We ran PET-OMAD-S (machine-learned potential) on trigonal In₃GaAl₂N₆ (space group P3m1, trigonal) (ε_biax = +1.2% in the (0001) plane) and found that its volume is 13 Å³/atom.

We ran BEEF-vdW on monoclinic SnSiS₂Te₂ (space group P2₁, monoclinic) and found that its volume is 36 Å³/atom.

When rhombohedral GaInS₂ (space group R3m, rhombohedral) is calculated with DFT-LDA, the volume is 19 Å³/atom.

When Cu2C (space group Fm-3m) is calculated with PET-OMat-S (machine-learned potential), the volume is 10 Å³/atom.